Calculated properties

Formula  Symmetry  Case  Theory  Remark  Result
C  -  Sb–vacancy pair moving on the C sublattice, diamond-cubic, charge state -1  RPA+ on r²SCAN's orbitals  r2SCAN's barrier changed by -0.91 eV from the smaller supercell to the larger, so it may not be converged in the cell's size; r2SCAN's own value at that k-point differs by 0.68 eV from that with the cell's usual sampling, so the defect's levels disperse or its state differs; this method missed its lab check  energy barrier for migration in three dimensions 10.22 eV
RhGeTe  Pbca  point defect V_Te, at the chemical potential limit most favorable to the defect  r²SCAN with HSE06 band edges  further charges may be stable  formation energy (EF = Eg/2) 2.51 eV
Fe2VS3  P21/m  -  r²SCAN+rVV10  -  layer thickness d (between outermost atomic centres) 3.10 Å; centre-to-centre layer separation in the crystal 5.79 Å; minimum interlayer atom–atom distance 3.49 Å
Ba3MoN4  Pbca  neutral point defect V_N, 8c site (0.07, 0.02, 0.35), under N-rich conditions  r²SCAN  -  formation energy before geometry optimization 3.51 eV; change in total magnetic moment 1 Bohr magnetons